Crystal, Symmetry, Method, Remark, Result
rhombohedral NaNO₃(10-11)/ferroelectric orthorhombic ZrO₂(210) stack, -, r²SCAN+rVV10, -, ideal work of separation (W_sep) 0.975 J m⁻²; shortest film–substrate distance 2.21 Å; interface dipole Δ -0.505 eV
intermetallic SrCd₂Ga₂ (101) surface, I4/mmm, r2SCAN meta-GGA, -, surface formation energy 0.9 J m⁻²
Pb(111)–single-layer GaTe interface, -, r²SCAN+rVV10, -, unrelaxed separation energy per unit area 0.329 J m⁻²; interlayer spacing at the contact 3.51 Å; WF of the contact 3.85 eV; ΔE_vac on adding the sheet 0.0955 eV
body-centered tetragonal In(101)/orthorhombic Si₂N₂O(010) stack, -, r²SCAN+rVV10, this method failed a lab check: work of separation, ideal work of separation (W_sep) 1.19 J m⁻²
Pm-3m PdCu3(100) on Fm-3m HoAs(100), -, r²SCAN+rVV10, -, ideal work of separation (W_sep) 2.24 J m⁻²; shortest film–substrate distance 2.55 Å; Φ(film) − Φ(substrate) 0.918 eV
δ′-strontium metasilicate, -, r2SCAN meta-GGA, -, modulus of rigidity 45 GPa; elastic modulus 115 GPa
bcc Mo(110)/zinc-blende AlSb(110) stack, -, r²SCAN+rVV10, -, shortest film–substrate distance 2.58 Å; interface dipole Δ 0.628 eV
Ag(111) on Ta2O5(110) (B-type pentoxide structure), -, r²SCAN+rVV10, this method failed a lab check: a work of adhesion's change between two substrates, separation work 0.790 J m⁻²; work of adhesion (capped at twice the metal surface energy) 0.791 J m⁻²; Young's contact angle 111 deg
α-BiTaO₄(010)/cubic BeSe(110) stack, -, r²SCAN+rVV10, -, ideal work of separation (W_sep) 0.299 J m⁻²; shortest film–substrate distance 3.24 Å; interface dipole Δ -0.620 eV
vertical BiOCl/antimonene heterostructure of monolayers, -, r²SCAN+rVV10, -, interfacial binding energy (Eb) 11.0 meV Å⁻²; d_int 3.58 Å; interface dipole Δ -0.0133 eV
orthorhombic MoO₃(100) grown on monoclinic Sc₂Si₂O₇(110), -, r²SCAN+rVV10 with HSE06 band edges, -, hole barrier from the film into the substrate -1.39 eV; electron barrier from the substrate into the film -4.58 eV
layered LiNbO₂(0001) grown on trigonal ZrSe₂(0001), -, r²SCAN+rVV10 with HSE06 band edges, -, hole barrier from the film into the substrate 0.449 eV; electron barrier from the substrate into the film 1.96 eV
L12 VIr₃(100)/orthorhombic BaTiO₃(010) stack, -, r²SCAN+rVV10, this method failed a lab check: work of separation, ideal work of separation (W_sep) 2.03 J m⁻²
I4/mmm La2BiO2(101) on P42/mbc SeO2(100), -, r²SCAN+rVV10, -, shortest film–substrate distance 2.37 Å; interface dipole Δ -4.48 eV
R-3c Zr3O(0001) on Cmc21 Mg2PN3(100), -, r²SCAN+rVV10 with HSE06 band edges, this method failed a lab check: a barrier's change between two metals on one substrate, Schottky barrier to the conduction band 2.44 eV; Schottky barrier to the valence band 2.71 eV
"defect chalcopyrite ZnAl₂Se₄(001)/tetragonal K₂HgO₂(001) stack, coincidence cell 2", -, r²SCAN+rVV10, -, ideal work of separation (W_sep) 0.704 J m⁻²; shortest film–substrate distance 1.70 Å; interface dipole Δ 3.97 eV